Calculated properties

Mg substituting for Si at the (112)[1-10] symmetric tilt grain boundary in C11b MoSi2, one solute atom per 0.82 nm² by r2SCAN meta-GGA (remark: not checked against measurements; the solute relaxes over 1 Å off that site) -> segregation energy from a substitutional site in bulk MoSi2 (negative if bound) (most stable site) -0.50 eV